Calculated properties

Compound; Space group; System; Method; Remark; Result
CsK2InCl6; R-3; -; DFT-HSE06; -; average volume per atom 35 Å3/atom
Tl2AlH5; P4/mmm; -; DFT-PBEsol; doubtful; "mean clamped-ion dielectric constant 6.930; directionally averaged long-wavelength refractive index 2.632"
CsYHgF6; P312; +1% uniaxial strain along [0001]; DFT-PBEsol; -; average volume per atom 22 Å3/atom
Ca2ScTaO6; P4/mmm, no. 123; -; DFT-PBEsol; -; "lowest zone-centre optic mode frequency (negative when imaginary) -222.7 cm⁻¹; mean clamped-ion dielectric constant 4.860; directionally averaged long-wavelength refractive index 2.205; extraordinary minus ordinary refractive index 0.008"
CaSn4; I4/mmm; -; DFT-PBEsol; -; ρ0λ along c 10.62 10⁻¹⁶ Ω m²
CaMgZnWO6; R3, no. 146; -; DFT-PBEsol; -; formation energy -2.4 eV/atom
AuAlSe2; I-42d, no. 122; lattice parameters set to AgAlSe2 values; DFT-HSE06; -; theoretical direct gap Eg,dir 1.110 eV
Y2H2ClI3; P3m1, no. 156; -; rVV10; without LO-TO splitting; highest Γ-point phonon frequency 970 cm⁻¹
BeInAlS4; I-4; -; MACE-MPA-0 (machine-learned potential); -; formation energy -0.9 eV/atom
Zr3S3Se2Te; P3m1, no. 156; -2.4% equibiaxial strain in (0001); optB86b-vdW; -; "density of states N(E) averaged over approximately EF ± 0.2 eV 0.235 states/eV per atom; elastic strain energy 12.57 meV/atom; half-trace of the in-plane stress tensor (compression negative) -3.469 GPa"
PbSn2ZnS4; Cm, no. 8; -1.5% equibiaxial strain in (100); DFT-r2SCAN; without LO-TO splitting; highest Γ-point phonon frequency 324 cm⁻¹
Ca2NiPt3; R-3m, no. 166; -; SCAN+rVV10; -; formation energy -1.0 eV/atom
Ba2Mg2Al; C2/m, no. 12; -; DFT-PBEsol; -; "density of states N(E) averaged over approximately EF ± 0.4 eV 0.797 states/eV per atom; highest Γ-point phonon frequency of the simulation cell 262.5 cm⁻¹"
Nb2CP2; C2/m, no. 12; -; r2SCAN+D3(BJ); -; density of states N(E) averaged over approximately EF ± 0.2 eV 0.254 states/eV per atom
Sc2VPO8; I-4m2, no. 119; -; LDA+U; -; electron effective mass 1.57 m_0
As4O7; P-1, no. 2; -; DFT-r2SCAN; -; theoretical band gap 3.1 eV
LiCu3; Pm-3m, no. 221; strained +3.6% in shear between [110] and [001]; WC; doubtful; "density of states N(E) averaged over approximately EF ± 0.2 eV 0.342 states/eV per atom; average Fermi velocity 7.281 10⁵ m/s"
In4GaAsP4; R3m, no. 160; -; DFT-PBEsol; -; incompressibility 66 GPa
Zr2CuH2; I4/mmm, no. 139; -; DFT (LDA); doubtful: it includes the strain energy of another functional's geometry; formation energy -0.5 eV/atom
Cd3Hg3Se2Te4; C222, no. 21; -; PBE0; doubtful: it includes the strain energy of another functional's geometry; Hg3SeTe2–Cd3SeTe2 mixing energy (I-4m2 endmembers as reference) 3.345 meV/atom
Pd2Ni3In3; P-62m, no. 189; -; SOGGA11; -; density of states N(E) averaged over approximately EF ± 0.2 eV 0.601 states/eV per atom
K3ZnF6; P-1, no. 2; -; DFT-r2SCAN; -; density of states N(E) averaged over approximately EF ± 0.2 eV 1.012 states/eV per atom
Fr2Na2TeSe; Imma, no. 74; -; DFT-PBEsol; -; static relative permittivity 10
Al3PAs2; P3m1; +2.4% biaxial strain in the (0001) plane, other dimensions held; DFT (LDA); -; "elastic strain energy 14.54 meV/atom; half-trace of the in-plane stress tensor (compression negative) 4.283 GPa"